| compound | space group | case | method | remark | result |
|---|---|---|---|---|---|
| trivalent Si (bonded to one Ge, one O and one Si) with added H near the interface of the HfO2/SiO2 gate dielectric with strained Si0.75Ge0.25(001) lattice-matched to Si | - | 0.6 Å deep in Si0.75Ge0.25, from interface 1 at its top (001) face bordering SiO2 | HSE06 | one site in one model; a lower structure may be missing; this method missed its lab check | binding energy (positive if bound) relative to interstitial H 6.6 Å into the Si0.75Ge0.25 (Fermi level at the VBM of Si0.75Ge0.25) 2.05 eV; binding energy (positive if bound) relative to interstitial H 6.6 Å into the Si0.75Ge0.25 (Fermi level at mid-gap of Si0.75Ge0.25) 2.77 eV; binding energy (positive if bound) relative to interstitial H 6.6 Å into the Si0.75Ge0.25 (Fermi level at the CBM of Si0.75Ge0.25) 2.40 eV |
| Al(N(CH3)2)Br adsorbed on Al-terminated Al3Ta(110) | - | - | rev-vdW-DF2 | this method missed its lab check | E_f [Al(s)/HBr(g)/CH4(g)/NH3(g)/H2(g) references] -1.21 eV |
| Mo(111) with adsorbed CH3F | - | - | r²SCAN+rVV10//rev-vdW-DF2 | the same calculation in rev-vdW-DF2 missed its lab check on binding energies | ΔG_ads (harmonic approximation, 200 °C, 10 Pa) 0.50 eV; ΔG_ads (harmonic approximation, 300 °C, 10 Pa) 0.70 eV; ΔG_ads (harmonic approximation, 400 °C, 10 Pa) 0.89 eV |
| a free-standing (110) film of 8 cation layers cut from cubic (Fm-3m) HfO2 | - | bare | r²SCAN on r²SCAN+rVV10 geometries | not checked against measurements | parent-crystal ΔE vs. bulk monoclinic (P21/c) 233.2 meV per cation |
| AlN(0001), with NH2 on three in four of the top Al atoms and NH3 on the rest | - | surface N atom (bonded to 2 H and N; accepting an H bond from N, donating an H bond to F; 1.1 Å above the adsorbate-free surface's top heavy atom) beside reacted F2 (split into HF (with H from the slab, with no bond to the surface) and F (on Al)), coverage 1.00 per nm² | PBEsol ΔSCF on r²SCAN+rVV10 geometries | its lab check passed, but had no case like this; the slab has an unscreened polarization field; the slab's own field lowers the top's lines by roughly 0.55 eV against the substrate's; other products may be lower | N 1s XPS binding energy referred to the vacuum level of the surface before adsorption and calibrated to a single measured peak 404.33 eV; N 1s BE shift from the substrate signal 3.48 eV |
| O⁻ production by DEA to gas-phase InOF with InF as the neutral fragment | - | - | PBE0-D3(BJ)//ωB97X-D3(BJ) | not checked against measurements | thermodynamic energy threshold E_thr at 0 K 0.53 eV |
| gas-phase ligand-exchange reaction MoO2Br2 + SiH2Cl2 → MoO2BrCl + SiH2BrCl | - | - | transition-state theory with Eckart tunneling on r²SCAN-D4//ωB97X-D3(BJ) | not checked against measurements | log10 k_HPL at 100 °C (k in cm³/molecule/s) -30.2; log10 k_HPL at 200 °C (k in cm³/molecule/s) -27.0; log10 k_HPL at 300 °C (k in cm³/molecule/s) -24.9; log10 k_HPL at 400 °C (k in cm³/molecule/s) -23.4 |
| gaseous TiMe2 | - | name: dimethyltitanium | ωB97M-V//ωB97X-D3(BJ) | the singlet is spin-contaminated, so the true gap is probably about twice this | E(singlet) − E(triplet) 0.32 eV |
| 4H-CSi | - | carbon-chlorine pair (C_Si–Cl_C), 4H polytype, charge +1, Cs symmetry, atom: the defect's C, with 3 C as neighbours | HSE06 at r²SCAN's lattice | - | largest wavenumber from the one-atom partial Hessian (rest of the lattice frozen) 770 cm^-1 |
| isolated slab of 6 cation layers cleaved from bulk rutile TiO2 (P42/mnm) along the (101) plane | - | unpassivated | r²SCAN+rVV10 | not checked against measurements; the k-mesh can miss a band edge | ionisation energy (mean of both faces) 6.97 eV; Eea averaged over the two sides 4.58 eV; calculated energy gap (counting any surface states) 2.40 eV |
| monoclinic (P21/c) HfO2 with Ce on 3.12% of the cation sites | - | stress-free, one quasi-random Hf31CeO64 cell | r²SCAN+rVV10 | - | effective number of nearest neighbors of Ce 6.7; average bond length of Ce 2.244 Å; effective number of nearest neighbors of Hf 6.7; average bond length of Hf 2.128 Å; effective number of nearest neighbors of O 3.4; average bond length of O 2.131 Å |
| bixbyite In2O3 | - | oxygen-oxygen pair (O_i–O_i), charge +1, spin 1/2, about C1 symmetry, nucleus: O with 1 O at 1.33 Å and 2 In at 2.23 to 2.28 Å, 1.33 Å from the atom with the most spin | r²SCAN on HSE06 geometries | - | electric quadrupole interaction constant eQV_zz/h of O-17 -14.9 MHz; ∫(ρ↑ − ρ↓) dV over the atom's Voronoi cell 0.321 electrons |
| gas-phase ligand-exchange reaction NbF5 + AlI3 → NbF4I + AlFI2 | - | - | collision-limit rate theory on CCSD(T)//ωB97X-D3(BJ) | not checked against measurements; no saddle was found, and the real rate may be far lower | log10 of an upper limit on the rate constant (cm³ molecule⁻¹ s⁻¹) at 100 °C in the high-pressure limit -9.8; log10 of an upper limit on the rate constant (cm³ molecule⁻¹ s⁻¹) at 200 °C in the high-pressure limit -9.7; log10 of an upper limit on the rate constant (cm³ molecule⁻¹ s⁻¹) at 300 °C in the high-pressure limit -9.7; log10 of an upper limit on the rate constant (cm³ molecule⁻¹ s⁻¹) at 400 °C in the high-pressure limit -9.6 |
| vacant O site with H and F introduced, near the interface of amorphous Al2O3 on amorphous InGaZnO4 | - | 0.2 Å from interface 1 on the amorphous InGaZnO4 side | HISS | one site in one model; a lower structure may be missing; not checked against measurements | passivation reaction energy (negative if exothermic) exchanging atoms with H2 molecules and F2 molecules, Fermi level at mid-gap of amorphous InGaZnO4 -5.10 eV; passivation reaction energy (negative if exothermic) from HF (Fermi level at mid-gap of amorphous InGaZnO4) -2.06 eV |
| Si | Fd-3m, no. 227 | Si vacancy at the 60° perfect dislocation, Burgers vector 1/2⟨110⟩, line along ⟨110⟩, glide plane (111), core structure: glide set, with a 5/7 ring and its core atoms paired along the line, one defect per 15.4 Å of line | r²SCAN | not checked against measurements | Fermi level above the bulk VBM at which the defect in the bulk changes between charge states +1 and 0 0.03 eV; Fermi level above the bulk VBM at which the defect in the bulk changes between charge states 0 and -1 0.56 eV; Fermi level above the bulk VBM at which the defect in the bulk changes between charge states -1 and -2 0.70 eV |
| t-Hf0.5Zr0.5O2 (space group P42/nmc) co-doped with 6.25% Al and 3.12% Ge on cation sites plus 1.56% compensating V_O per O site | - | stress-free, Zr15Hf14Al2GeO63 SQS supercell, one configuration | r²SCAN+rVV10 | not checked against measurements; the tetragonal cell is distorted, and is tetragonal only on average | mean optical dielectric constant 4.75 |
| SiBr2I* → SiBr2* + I* on Si-terminated TiSi(210) (b < c < a) | - | - | optB88-vdW//rev-vdW-DF2 | the same calculation in rev-vdW-DF2 missed its lab check; no saddle, as the path falls straight to the products; the top lies below the separated reactants or products | energy of the highest point on the proposed path relative to the adsorbed reactant -0.08 eV |
| GaSb | F-43m, no. 216 | Shockley partial of 30° character, Burgers vector 1/6⟨112⟩, line along ⟨110⟩, glide plane (111), core structure: glide set, with its core atoms paired along the line, dipole array with cores 21 Å apart | r²SCAN | not checked against measurements | smallest Ga-Sb bond distance at the Ga core 2.61 Å; maximum Ga–Sb bond length at the Ga core 2.76 Å; Ga-Ga bond length at the Ga core 2.51 Å |
| gas-phase reaction AlEt3(NMe3) → AlEt3 + NMe3 | - | - | ωB97M(2)//PBE0-D3(BJ) | this method missed its lab check | bond dissociation enthalpy (BDE) at 298 K 115.3 kJ/mol |
| elementary step HCOOH* → COOH* + H* on F-covered Ir(111) with 11.6 preadsorbed F atoms per nm² | - | in-plane cell area 1.03 nm² | rev-vdW-DF2 | this method missed its lab check on clean surfaces' barriers; any barrier to entering the layer is left out | transition-state energy referenced to the vapour-phase reactant -0.89 eV |
| pair of neutral Zn and Ga atoms in vacuum | - | lowest-lying state found, measured from the free-atom dissociation limit | scalar-relativistic LDA | not checked against measurements | E_int at R = 0.25 Å 9542.6 eV; E_int at R = 0.3 Å 6254.8 eV; E_int at R = 0.35 Å 4191.2 eV; E_int at R = 0.4 Å 2830.6 eV; E_int at R = 0.45 Å 1982.1 eV; E_int at R = 0.5 Å 1437.9 eV |
| the gas-phase dissociative electron attachment e⁻ + YF → Y + F⁻ | - | - | r²SCAN-D4//ωB97X-D3(BJ) | not checked against measurements; an atom's spin-orbit lowering may be too small | thermodynamic energy threshold E_thr at 0 K 3.34 eV |
| vacuum-separated Hf0.5Zr0.5O2 (010) slab containing 6 cation planes and constructed from the non-centrosymmetric orthorhombic structure (space group Pca2_1) | - | polarization along c, alternating Hf/Zr cation planes, 2×1 cell, bare surfaces | LDA on r²SCAN+rVV10 geometries | not checked against measurements | γ_surf (mean of both faces) 1.91 J m-2; energy difference E − Em (m: bulk monoclinic P21/c phase) 570.2 meV per cation; parent-crystal ΔE vs. bulk monoclinic (P21/c) 43.3 meV per cation; absolute vacuum-level difference between the two surfaces 0.00 eV |
| Ti_3 cluster on monolayer WSe2 | - | minimum-energy configuration found, non-reacted with the surface | GGA-PBEsol | the same calculation in r2SCAN+rVV10 missed its lab check; rests on an intact structure that is metastable against reacting with the surface | average adatom–adatom binding energy per atom of the cluster, isolated-adatom reference (positive = attractive) 1.61 eV; single-atom removal energy, referenced to an isolated adatom on the surface 3.38 eV; excess energy per atom relative to the bulk metal 2.11 eV; average energy per atom needed to remove all atoms of the cluster from the surface to vacuum as free atoms 3.71 eV |